| Crystal | Symmetry | Case | Theory | As–Zn distance to the 4 nearest Zn neighbors [angstrom] | Longitudinal force constant Φ_L(As–Zn) for the 4 Zn atoms nearest to As [eV/Å²] |
|---|---|---|---|---|---|
| ZnTe | F-43m | As on Te's site, charge -1 | r2SCAN meta-GGA | 2.40 | 6.0 |